Computed values

* gaseous NbCl5(SMe2): PBE0-D3(BJ) electric dipole moment 4.55 D, E_HOMO -8.05 eV, calculated energy difference between the LUMO and the HOMO 4.26 eV, ZPE 222.5 kJ/mol, standard molar entropy at 298 K 515 J/(mol K), harmonic frequency of the mode with the highest IR intensity 386 cm⁻¹
* gaseous YF, name: yttrium monofluoride: ωB97M-V without VV10//ωB97X-D3(BJ) μ 2.02 D
* gaseous Hf(OC6H5)(N(CH3)2)3: ωB97X-D3(BJ) dipole moment μ 1.75 D
* gaseous OsOF4, name: tetrafluorooxoosmium: ωB97M-V without VV10//ωB97X-D3(BJ) μ 1.93 D
* gaseous GaC2H8N, the monomer of Ga3(NMe2)3H6, from the crystal with space group P21/c, 4 formula units per primitive cell: rev-vdW-DF2 dipole moment μ 0.85 D, harmonic wavenumber of the lowest-frequency vibrational mode 175 cm⁻¹
* gaseous ZrMe(OMe)3: PBE0-D3(BJ) electric dipole moment 1.97 D, E_HOMO -6.93 eV, calculated energy difference between the LUMO and the HOMO 6.59 eV, ZPE 415.6 kJ/mol, standard molar entropy at 298 K 506 J/(mol K), harmonic frequency of the mode with the highest IR intensity 1209 cm⁻¹
* gaseous SnCl4(thf), thf: tetrahydrofuran: PBE0-D3(BJ) electric dipole moment 6.43 D, E_HOMO -8.69 eV, calculated energy difference between the LUMO and the HOMO 6.04 eV, ZPE 326.5 kJ/mol, standard molar entropy at 298 K 502 J/(mol K), harmonic frequency of the mode with the highest IR intensity 386 cm⁻¹
* gaseous BMe3(NMe3): PBE0-D3(BJ) electric dipole moment 4.47 D, E_HOMO -7.29 eV, calculated energy difference between the LUMO and the HOMO 6.91 eV, ZPE 631.0 kJ/mol, standard molar entropy at 298 K 406 J/(mol K), harmonic frequency of the mode with the highest IR intensity 3072 cm⁻¹